Calculated properties

Formula	Space group	System	Method	Remark	Result
Zr(NEtMe)4 adsorbed on bare Al(111)	-	coverage 0.69 per nm², intact	rev-vdW-DF2	-	closest bonding distance of adsorbate N to surface Al 1.99 Å
tetragonal (P42/nmc) HfO2 with La on 6.25% of the cation sites and H on 3.12% of the anion sites	-	stress-free, one quasi-random Hf30La2O62H2 cell	DFT-r2SCAN	the same calculation in r2SCAN+rVV10 missed its lab check; the tetragonal cell is distorted, and is tetragonal only on average	energy relative to the polar o-phase (Pca2_1) 64.5 meV per formula unit
isolated Ir adatom at the B-type step (triangular microfacet) on Re(0001)	-	-	transition-state theory on RPBE with r2SCAN+rVV10's prefactor	the same calculation in r2SCAN+rVV10 missed its lab check on barriers	terrace site-to-site jump frequency per path at 25 °C 220 s⁻¹; terrace site-to-site jump frequency per path at 100 °C 23000 s⁻¹; terrace site-to-site jump frequency per path at 250 °C 4.8e+06 s⁻¹; terrace site-to-site jump frequency per path at 400 °C 9.2e+07 s⁻¹
Na/Nb co-doped SrTiO<sub>3</sub> perovskite (2 Na replacing Sr and 2 Nb replacing Ti per 8 f.u.)	-	one quasi-random cell, stress-free, space group P1, pseudocubic axes a ≤ b ≤ c, single domain at 0 K and fixed strain	DFT-PBEsol	the same calculation in r2SCAN+rVV10 missed its lab check; a very soft mode makes the permittivity uncertain along one axis; functionals give different space groups; the cell is polar, so this may be a frozen ferroelectric's response; omits the quantum motion that keeps real SrTiO3 non-polar	smallest principal static dielectric constant ε<sub>s</sub>,min 76.9; middle principal value of the diagonalised static permittivity tensor 119; ε<sub>static</sub> (largest eigenvalue) 332
amorphous In<sub>2</sub>O<sub>3</sub> (a-In<sub>2</sub>O<sub>3</sub>)	-	O atom (bonded to 4 In; 2.90 Å from the defect) at interstitial H (charge -1; as a hydroxyl; nearest metals In at 2.6 Å, In at 2.7 Å, In at 2.7 Å, In at 2.7 Å and In at 2.9 Å)	DFT-r2SCAN	such values missed their lab check; a learned potential made the glass; it may ionize in a larger cell; metals trap two of the electrons, and in HSE06 such forms are almost never as stable as charge +1; the sign means little, as η is near 1	electric quadrupole coupling constant C_Q of the O-17 nucleus -2.09 MHz; electric field gradient asymmetry parameter 0.99
amorphous phase of In-Ga-Zn-O with 2:3:1 cation stoichiometry	-	O atom (neighbours Ga at 1.81 Å (which has 4 O), Ga at 1.86 Å (4 O), In at 2.12 Å (6 O); 2.06 Å from the defect) at an O vacancy (charge +2; the missing O was bonded to 1 In and 2 Ga; nearest metals Ga at 2.3 Å, Ga at 2.4 Å, In at 2.6 Å, Zn at 2.8 Å and Ga at 3.1 Å)	r2SCAN ΔSCF	not checked against measurements; a learned potential made the glass; includes a lasting rearrangement of the glass; without the cell's charged background, about 0.2 eV higher per unit of positive charge	XPS chemical shift ΔE<sub>b</sub> of the O 1s level relative to its mean in the defect-free film 0.57 eV
Cu	Fm-3m	random substitution of copper by antimony, 2.9 per 100 lattice sites	r2SCAN on PBEsol geometries	-	approximate Cu share of the projected DOS at the Fermi level 98 %; approximate Sb share of the projected DOS at the Fermi level 2 %
clean C54 TiSi<sub>2</sub>(001) surface	-	C atom (in CH3Cl2Si; bonded to 3 H and Si) of reacted SiMeCl3 (split into CH3Cl2Si (on Si and Ti) and Cl (on Ti)), coverage 0.64 per nm²	PBEsol ΔSCF on r2SCAN+rVV10 geometries	not checked against measurements; the thin slab distorts; the surface is metastable, as it has a lower form; other products may be lower; a charge-transfer final state, so the main line may lie higher	core-level C 1s binding-energy shift (relative to C bonded to 3 H and Si in gaseous SiMeCl3, after adding the adsorbate-free surface's work function) -2.31 eV
tetragonal SrTiO<sub>3</sub>	I4/mcm	Os<sub>Ti</sub>, net spin 2 μB at charge +2 and 3 μB at charge +1	DFT-HSE06	depends on the cell's size; may include a distortion of the host itself; such energies were too low in their lab check	vertical transition energy for radiative electron capture, initial charge state +2 1.15 eV; vertical photoionisation energy for electron release from charge state +1 2.94 eV; vertical luminescence energy for valence-band hole capture, initial defect charge +1 0.41 eV; vertical optical transition energy for hole ionization at q = +2 2.20 eV
Ge at the Rh(111)/TiN(111) coincidence interface with Ti-terminated TiN	-	one solute atom per 1.00 nm², matched at 16:13 surface cells, rotated by 13.9°, TiN strained by -0.4% and -0.4%	DFT-r2SCAN	not checked against measurements; an idealized interface, with no sites tried inside the TiN; the conductor would break within itself first	E<sub>seg</sub>,FS (solute, bulk Rh substitutional site to TiN fracture surface, negative if bound) -0.01 eV
reactant complex (RC) of the protolysis WOCl<sub>3</sub>F(g) + HF(g) → WOCl<sub>2</sub>F<sub>2</sub>(g) + HCl(g)	-	singlet	ωB97M-V//ωB97X-D3(BJ)	not checked against measurements	H<sub>rel</sub> (298 K, separated reactants as zero) -32.4 kJ mol⁻¹
bare GaP(110)	-	etch step *PH + HF(g) → F (on 1 Ga) + *PH-H (HF splitting its H-F bond; once the site has reacted with 1 HF), 1.25 nm² cell	rev-vdW-DF2//r2SCAN+rVV10	not checked against measurements	adsorption energy E<sub>ads</sub> prior to reaction, with negative values for exothermic adsorption -0.92 eV; E(product) − E(separated reactants) 0.06 eV
(101) surface of α-cristobalite SiO<sub>2</sub> with 4.9 Q³ silanols/nm²	-	band of the wag of CH2 bonded to two C (mixed with the twist of CH2 bonded to two C; 4 modes per cell) at the reacting site after the step O-H* + Ir(EtCp)(cod) → O-Ir(cod)* + EtCpH (cod = 1,5-cyclooctadiene), 1.6 nm² cell	r2SCAN+rVV10	the product may have lower forms	relative contribution of the named vibration to the band 63 %
bare GaN(10-10)	-	surface Ga atom (bonded to 3 N, and to F of the adsorbate; 0.1 Å below the adsorbate-free surface's top heavy atom) beside intact adsorbed XeF2, coverage 1.01 per nm²	HSE06 ΔSCF on r2SCAN+rVV10 geometries	its lab check passed, but had no case like this; at best metastable, as a reacted form is lower	gallium 2p3/2 core-electron binding energy shift (ΔCEBE) from the same level in the substrate 0.42 eV
F⁻/NH<sub>4</sub>⁺ etching of the Ge-H bond of the Ge(SiH<sub>3</sub>)<sub>3</sub>-H cluster (model for SiGe) in water	-	3 further explicit waters, etchant at 1 mol/L, its parts already together, direct path with no adduct	ωB97M-V/C-PCM//B3LYP-D4	this method missed its lab check; the change with temperature is unreliable; ωB97M-V's barriers for Ge and SiGe are far above those from measured etch rates	per-bond log10 TST rate (rate in s⁻¹) for 1 M preassociated etchant at T = 80 °C -11.7
amorphous Ga-Zn oxide (Ga:Zn = 2:1)	-	O atom (bonded to 3 Ga at 1.83 to 2.03 Å), defect-free, quenched sample 7	HSE06 on r2SCAN geometries	such values missed their lab check; a learned potential made the glass	electric quadrupole coupling constant C_Q of the O-17 nucleus 6.00 MHz
initially bare 4H-SiC(11-20) after adsorption of 22.4 F per nm²	-	reaction 1/2 F2(g) → F(surface), 1.07 nm² cell	rev-vdW-DF2//r2SCAN+rVV10	r2SCAN+rVV10 missed its lab check on metals; a rebuilt layer, which a real surface needn't reach	ΔE<sub>r</sub> averaged over coverage from 0 to this value -3.98 eV; coverage-averaged reaction energy, 18.7 nm⁻² → this coverage -3.86 eV
amorphous Ga-Zn oxide (Ga:Zn = 1:5)	-	O atom (of a hydroxyl; neighbours Zn at 1.97 Å (which has 4 O), Zn at 2.06 Å (3 O), Zn at 2.36 Å (5 O); H at 0.984 Å; 0.98 Å from the defect) at interstitial H (charge -1; as a hydroxyl; nearest metals Zn at 2.5 Å, Zn at 2.6 Å, Zn at 2.7 Å, Zn at 2.8 Å and Zn at 2.9 Å)	r2SCAN ΔSCF	a learned potential made the glass; metals trap two of the electrons, and in HSE06 such forms are almost never as stable as charge +1; includes a lasting rearrangement of the glass; without the cell's charged background, about 0.2 eV higher per unit of positive charge	XPS chemical shift ΔE<sub>b</sub> of the O 1s level relative to its mean in the defect-free film 0.89 eV
amorphous In-Ga-Zn oxide (In:Ga:Zn = 1:1:4)	-	In atom (bonded to 5 O at 2.08 to 2.28 Å), defect-free, quenched sample 6	DFT-r2SCAN	such values missed their lab check, which had only other elements; a learned potential made the glass	indium-115 quadrupolar coupling C_Q 179 MHz; electric field gradient asymmetry parameter 0.81
bare Ru(0001)	-	band of the C-C stretch of CH bonded to two C and Ru (mixed with the bend of CH bonded to two C and Ru; the highest in wavenumber of 3 such; 2 modes per cell) at the reacting site before the step C5H5* → C5H4* + H* (earlier: Cp is adsorbed alone), 1.0 nm² cell	r2SCAN+rVV10	not checked against measurements	IR intensity per cell with the field normal to the surface 0.0 km/mol
the reaction Ni(tmeda)Cl2* + AlI3* → Ni(tmeda)Cl* + AlClI3* on Al-terminated Ni2Al3(10-11)	-	tmeda: tetramethylethylenediamine	harmonic transition-state theory on RPBE//rev-vdW-DF2	further bonds break past the saddle	log10 of the site-normalized forward rate constant in s⁻¹ at unit coverages, 200 °C 7.3; log10 of the site-normalized forward rate constant in s⁻¹ at unit coverages, 300 °C 8.3; log10 of the site-normalized forward rate constant in s⁻¹ at unit coverages, 400 °C 9.0
amorphous phase of In-Ga-Zn-O with 4:1:1 cation stoichiometry	-	O atom (bonded to 1 In, 1 Ga and 2 Zn; 3.27 Å from the defect) at an O vacancy (charge 0; the missing O was bonded to 3 In; nearest metals In at 1.7 Å, In at 2.1 Å, In at 2.5 Å, In at 3.1 Å and In at 3.1 Å)	DFT-r2SCAN	such values missed their lab check; a learned potential made the glass; it may ionize in a larger cell	electric quadrupole coupling constant C_Q of the O-17 nucleus 2.12 MHz; electric field gradient asymmetry parameter 0.74
amorphous phase of In-Ga-Zn-O with 1:3:6 cation stoichiometry	-	interstitial H (charge +1)	DFT-r2SCAN	not checked against measurements; a learned potential made the glass; without the cell's charged background, about 0.2 eV higher per unit of positive charge; with the core hole its sign may differ; some sites aren't minima in HSE06; some sites include a lasting rearrangement of the glass	ΔBE(O 1s) (initial state, with defect minus without for the same atoms, mean over non-OH O at r ≤ 4 Å from the defect, 31-site average) 0.10 eV; initial-state O 1s BE shift (avg. over non-OH O within 4 Å of the defect vs. same atoms without it, min. of 31 sites) -0.13 eV; maximum over 31 defect sites of the mean initial-state O 1s core-level binding-energy shift of non-hydroxyl O atoms within 4 Å of the defect, relative to the same atoms without the defect 0.21 eV
amorphous indium gallium oxide with an atomic In:Ga ratio of 1:5	-	In atom (bonded to 5 O at 2.07 to 2.29 Å), defect-free, quenched sample 6	HSE06 on r2SCAN geometries	such values missed their lab check, which had only other elements; a learned potential made the glass	indium-115 quadrupolar coupling C_Q -301 MHz
low-density a-InGaZnO<sub>4</sub> model with ρ = 5.24 g·cm⁻³	-	Ga atom (bonded to 5 O; 3.87 Å from the defect) at an O vacancy with one H 2.5 Å away (charge -1; as H on metal; the missing O was bonded to 2 In and 2 Zn; the metals nearest to the vacant site are In at 1.7 Å, Zn at 1.8 Å, In at 2.1 Å, Zn at 2.3 Å and Ga at 3.4 Å)	DFT-r2SCAN	such values missed their lab check; a learned potential made the glass; it may ionize in a larger cell; metals trap two of the electrons, and in HSE06 such forms are almost never as stable as charge +1	gallium-71 quadrupolar coupling C_Q -17.8 MHz; electric field gradient asymmetry parameter 0.83
N dangling bond plus added H (two Si back-bonds) near the Si<sub>3</sub>N<sub>4</sub>/Al<sub>0.25</sub>Ga<sub>0.75</sub>N polar-face interfaces	-	3.4 Å into the amorphous Si3N4 from interface 2, the N face, (000-1), of Al0.25Ga0.75N against Si3N4	DFT-HSE06	one site in one model; a lower structure may be missing; not checked against measurements	energy change upon passivation, with atoms supplied by or released as H<sub>2</sub> molecules and the Fermi energy at the center of the Al<sub>0.25</sub>Ga<sub>0.75</sub>N bandgap (negative when exothermic) -2.15 eV
wurtzite-type AlN with magnesium substituted on 8.33% and zirconium on 8.33% of the cation sites	-	(0001) film at +1% biaxial strain, one quasi-random Al40Mg4Zr4N48 cell, uniform polarization reversal through the layered hexagonal structure	r2SCAN+rVV10	this method missed its lab check; real films switch at far lower fields	forward intrinsic coercive field (maximum-slope estimate from the switching path) 25.1 MV/cm; ideal coercive field from the steepest point of the switching energy profile, backward 24.5 MV/cm
the reaction HCOOH* → CHOH* + O* on Ir(111) precovered with 1.9 (MeCp) per nm²	-	1.61 nm² cell	rev-vdW-DF2	this method missed its lab check on clean surfaces' barriers; any barrier to entering the layer is left out	apparent activation energy relative to the gas-phase reactant 0.12 eV
Zr-doped Rh(110) (one substitutional dopant, site 5.2 Å below the surface)	-	-	RPBE on rescaled rev-vdW-DF2 geometries	the same calculation in rev-vdW-DF2 missed its lab check on pure metals	substitutional energy of Zr at the Rh site (μ_Zr and μ_Rh from the pure solids) -2.17 eV
cubic Sc<sub>2</sub>O<sub>3</sub>	-	Zr<sub>Sc</sub>, on the Sc site with 6 O neighbours at a mean 2.12 Å, net spin 1 μB at charge 0 and 0 μB at charge -1	HISS	one charge is never the lowest (negative U); this method missed its lab check	acceptor level (0/−1) above E<sub>v</sub> 5.96 eV; acceptor level (0/−1) below E<sub>c</sub> 0.69 eV
β-Ga<sub>2</sub>O<sub>3</sub>	-	Fe<sub>Ga</sub>, charge -1, spin 2, on the Ga site with 6 O at a mean 2.00 Å, about Cs symmetry, nucleus: O with 3 Ga at 1.84 to 2.04 Å and 1 Fe at 2.10 Å, 2.1 Å from the atom with the most spin, mean of 3 alike	PBEsol on HSE06 geometries	the sign means little, as η is near 1	e²qQ/h for ¹⁷O 2.93 MHz
HfO<sub>2</sub> (monoclinic, (001) orientation) on SiO<sub>2</sub> (amorphous)	-	Hf atom (bonded to 6 O at 1.92 to 2.35 Å; 3.4 Å from the defect's centre; 1.2 Å into the monoclinic HfO2 from the interface) at an O vacancy (charge 0; 3.4 Å into the monoclinic HfO2 from the interface) in a stack	PBEsol ΔSCF on HSE06 geometries	atoms' shifts narrowly missed their lab check; one small model of the interface; the frozen core made Hf's shifts 21% too large in test molecules	ΔE<sub>B</sub>(Hf 4f) relative to the same atom in the defect-free system -0.20 eV; initial-state part of the defect-induced Hf 4f BE shift (same atom, with vs. without the defect) -0.03 eV; core-hole screening contribution to the Hf 4f shift with respect to the same atom in the absence of the defect -0.17 eV